LAK on r2SCAN geometries run on amorphous InGaZnO4 with a low mass density of 5.24 g cm⁻³, H atom (of a hydroxyl; nearest O at 1.005 and 1.68 Å; its O has Ga at 1.88 Å (which has 4 O), Zn at 1.93 Å (4 O)) at interstitial H (charge +1; as a hydroxyl; nearest metals Ga at 2.5 Å, Zn at 2.5 Å, Zn at 2.9 Å, In at 3.1 Å and In at 3.4 Å) (remark: such values missed their lab check, which had only other elements; a learned potential made the glass) finished: C_Q (e²qQ/h) of ²H = 0.181 MHz, quadrupole asymmetry parameter η = 0.14